{"compound": "alpha-quartz SiO2", "space_group": "P3221", "system": "Ga on Si's site next to Sn on Si's site, in its lowest form at each charge", "method": "HSE06", "remark": "not checked against measurements", "relaxation volume (charge 0) [Å³]": 18.6}
{"compound": "monoclinic ZrO₂", "space_group": "P2₁/c", "system": "Ti-F pair (Ti_Zr–Fᵢ), charge -2, spin 1/2, about C1 symmetry, nucleus: O with 3 Zr at 2.13 to 2.20 Å and 1 Ti at 2.30 Å, 2.3 Å from the atom with the most spin", "method": "r2SCAN on HSE06 geometries", "remark": "in a test radical the isotropic part was over 25% off the all-electron value", "isotropic ¹⁷O hyperfine coupling a [MHz]": -3.44, "axial ¹⁷O hyperfine coupling b (A∥ = a + 2b) [MHz]": -1.72}
{"compound": "amorphous Ga-Zn oxide (Ga:Zn = 2:1)", "system": "Zn atom (bonded to 4 O at 1.90 to 2.09 Å), defect-free, quenched sample 4", "method": "LAK on r2SCAN geometries", "remark": "such values missed their lab check; a learned potential made the glass", "quadrupole coupling C_Q of ⁶⁷Zn [MHz]": -21.0}
{"compound": "PtAl₂", "space_group": "Fm-3m", "system": "unsupported 1.46-nm-thick nanosheet with (110) faces, made, 7-layer slab at 300 K, current in the [1-10] direction", "method": "RPBE on rescaled r2SCAN geometries", "remark": "not checked against measurements", "ballistic conductance per width [G₀/nm]": 12.5, "ballistic conductance per cross-sectional area [×10¹⁵ S/m²]": 0.654, "ratio to the bulk's ballistic conductance per area": 0.756, "ratio to the bulk's conductivity (at the same constant relaxation time)": 0.579}
{"compound": "bare W(110)", "system": "Cl atom (bonded to 3 W of the surface) of the adsorbed product of the step SiCl4 → SiCl3* + Cl*, coverage 0.88 per nm²", "method": "RPBE ΔSCF on r2SCAN+rVV10 geometries", "remark": "its lab check passed, but had no case like this; the product may have lower forms", "core-level Cl 2p3/2 binding energy (from the Fermi level, calibrated to one measured line) [eV]": 199.58}
{"compound": "H diffusion into the stepped Rh(211) surface", "system": "at 9.9 H nm⁻² (7 in the cell), for the most weakly bound adatom with the others left on the surface: lowest-energy surface site → lowest-energy site down to 2.15 Å, tunneling ignored", "method": "r2SCAN+rVV10 + harmonic transition-state theory on rescaled rev-vdW-DF2 geometries and vibrations", "remark": "not checked against measurements; the slab may have a lower magnetic state; the saddle leads to a state with another adatom moved", "log10 of the rate constant in s⁻¹ (200 °C)": 4.2, "log10 of the rate constant in s⁻¹ (300 °C)": 5.7, "log10 of the rate constant in s⁻¹ (400 °C)": 6.8}
{"compound": "Al(N(CH3)2)2(hfac) adsorbed on Al/Cu-terminated η2-CuAl(001) (axes b < c < a)", "system": "hfac: hexafluoroacetylacetonate", "method": "detailed balance with unit sticking on RPBE//rev-vdW-DF2", "remark": "the same calculation in rev-vdW-DF2 missed its lab check on binding energies", "log10 of the desorption rate constant in s⁻¹ (200 °C)": 9.7, "log10 of the desorption rate constant in s⁻¹ (300 °C)": 11.7, "log10 of the desorption rate constant in s⁻¹ (400 °C)": 13.1}
{"compound": "the gas-phase ligand exchange TaHF4 + SiH4 → TaH2F3 + SiH3F", "method": "transition-state theory with Eckart tunneling on r2SCAN-D4//ωB97X-D3(BJ)", "remark": "not checked against measurements", "log10 of the rate constant in cm³ molecule⁻¹ s⁻¹ (100 °C, high-pressure limit)": -24.7, "log10 of the rate constant in cm³ molecule⁻¹ s⁻¹ (200 °C, high-pressure limit)": -22.3, "log10 of the rate constant in cm³ molecule⁻¹ s⁻¹ (300 °C, high-pressure limit)": -20.7, "log10 of the rate constant in cm³ molecule⁻¹ s⁻¹ (400 °C, high-pressure limit)": -19.6}